Simulation summary

Crystal & Space group & Case & Method & Remark & Result & experiment \\
\hline
copper aluminum telluride & R3m & uniaxially strained by +4.5% along [1$\bar{1}$00], zero transverse strain & r2SCAN & without LO-TO splitting & highest phonon wavenumber at q = 0 (without LO–TO splitting) 356 cm-1 & - \\
Zr$_3$Ir$_2$CuAl$_3$ & P$\bar{6}$2m & - & LDA & - & D(E) averaged from about 0.2 eV below to about 0.2 eV above E$_F$ 0.368 states/eV per atom & - \\
TaCu & P4/nmm & - & LDA & - & mean atomic volume 14 Å^3/atom & - \\
ScAuS$_2$ & P3m1 & - & r2SCAN & doubtful: two programs disagree under PBEsol & reciprocal of the direction-averaged inverse hole effective mass 0.441 m_0 & - \\
Rh$_2$CuAl & Fm$\bar{3}$m & - & WC & doubtful: it includes the strain energy of another functional's geometry & formation energy -0.5 eV atom⁻¹ & - \\
Pt3AuZn2 & P4/mmm & - & r2SCAN & - & lattice constant a 2.857 angstrom; unit-cell edge length c 10.94 angstrom; D$_{calc}$ 16.97 g cm⁻³; nearest-neighbor distance averaged over all atoms 2.670 angstrom; average distance between Pt and its 12 nearest neighbours 2.769 angstrom & - \\
HgZnSn2P4 & I-4 & - & PBEsol & without LO-TO splitting & highest phonon wavenumber at q = 0 (without LO–TO splitting) 346 cm-1 & - \\
ordered Cd$_{0.75}$Hg$_{0.25}$Te & R3m & - & r2SCAN & - & mean atomic volume 35 Å^3/atom & - \\
Ti$_3$Mo$_4$ & R3m & - & PBEsol & - & mean atomic volume 15 Å^3/atom & - \\
NbGa & Cmcm & biaxially strained by -1% in the (010) plane & r2SCAN & - & longest Nb–X distance (X = first-shell neighbor) 3.151 angstrom; lattice strain perpendicular to the (010) planes 0.708 % & - \\
AlB2P2As & I-4m2 & -1% biaxial strain in the (001) plane & SCAN & - & strain-induced change in total energy 2.520 meV/atom; mean in-plane stress σ$_∥$ (positive = tensile) -2.660 GPa & - \\
Zn$_3$Al$_2$Te$_6$ & R3 & - & MACE-MPA-0 (machine-learned potential) & - & Hill-averaged shear modulus G$_H$ 17.93 GPa; Young's modulus (Voigt–Reuss–Hill average) 45.65 GPa; C$_{11}$ 58.01 GPa; C$_{12}$ 24.91 GPa; C$_{13}$ 15.92 GPa; C$_{33}$ 72.50 GPa & - \\
Li2MgI4 & C2/m & - & HSE06 & without LO-TO splitting & highest phonon wavenumber at q = 0 (without LO–TO splitting) 314 cm-1 & - \\
VTaCSe2 & P3m1 & +1.5% biaxial strain in the (11-20) plane, other dimensions held & LDA & - & D(E) averaged from about 0.2 eV below to about 0.2 eV above E$_F$ 0.215 states/eV per atom; strain-induced change in total energy 3.848 meV/atom; mean in-plane stress σ$_∥$ (positive = tensile) 2.615 GPa & - \\
TaWN & P31m & - & r2SCAN & - & formation energy -0.6 eV atom⁻¹ & - \\
chalcopyrite cadmium tin arsenide & - & - & PBEsol & doubtful: differences from other cells or methods may come from unequal k-meshes, smearings or other settings & mean linear thermal expansivity at 300 K 4.403 ppm/K; heat-capacity-weighted average of the mode Grüneisen parameters at 300 K 0.513 & linear thermal expansion coefficient = 4.7 10⁻⁶/K (300 K) \\